Task: estimate the r2SCAN with the gap of HSE06, with independent particles result for GdTaON₂ (Pna2₁, orthorhombic).
Answer: Im(ñ) of the film at 193 nm 1.48 and refractive index n of the film at 193 nm 2.44

Q: What does r2SCAN with the gap of HSE06, with independent particles give for SiSe₂ (silicon diselenide) (I4̄2d, tetragonal)?
A: The Im(ñ) of the film at 193 nm is 2.13 and the refractive index n of the film at 193 nm is 2.28.

Q: What does r2SCAN+rVV10, with independent particles give for HgSbAs (R3m, rhombohedral)?
A: The Im(ñ) of the film at 193 nm is 2.05 and the refractive index n of the film at 193 nm is 0.85.

Task: estimate the r2SCAN, with independent particles result for TaFeB (P6̄2m, hexagonal).
Answer: Im(ñ) of the film at 193 nm 2.21, refractive index n of the film at 193 nm 1.86 and thickness for OD 3 at 193 nm 48 nm

Task: estimate the r2SCAN, with independent particles result for Pt₃Ge₂Te (Pnma, orthorhombic).
Answer: Im(ñ) of the film at 193 nm 2.06, refractive index n of the film at 193 nm 1.56 and thickness for OD 3 at 193 nm 53 nm

Q: What does r2SCAN with the gap of HSE06, with independent particles give for YAg₃OBr₃Cl (P4/nmm, tetragonal)?
A: The Im(ñ) of the film at 193 nm is 1.09 and the refractive index n of the film at 193 nm is 2.28.

Q: What does r2SCAN, with independent particles give for Hf₂TiPt₃Zn₃ (Pnma, orthorhombic)?
A: The Im(ñ) of the film at 193 nm is 2.16, the refractive index n of the film at 193 nm is 1.63 and the thickness for OD 3 at 193 nm is 50 nm.

Task: estimate the r2SCAN, with independent particles result for Ag₆Sn (R3̄m, rhombohedral).
Answer: Im(ñ) of the film at 193 nm 1.30 and refractive index n of the film at 193 nm 1.09

Q: What does r2SCAN with the gap of HSE06, with independent particles give for yttrium hafnate pyrochlore?
A: The Im(ñ) of the film at 193 nm is 0.14 and the refractive index n of the film at 193 nm is 2.55.

Task: estimate the r2SCAN with the gap of HSE06, with independent particles result for Ba₂Fe₄OS₅ (P2₁, monoclinic).
Answer: Im(ñ) of the film at 193 nm 1.15 and refractive index n of the film at 193 nm 2.21

Q: What does r2SCAN with the gap of HSE06, with independent particles give for Al₃Ti₄Ta₂NbO₂₀ (C2/m, monoclinic)?
A: The Im(ñ) of the film at 193 nm is 1.00 and the refractive index n of the film at 193 nm is 2.44.

Task: estimate the r2SCAN, with independent particles result for Mo₃N₄ (P6₃/m, hexagonal).
Answer: Im(ñ) of the film at 193 nm 2.02 and refractive index n of the film at 193 nm 2.28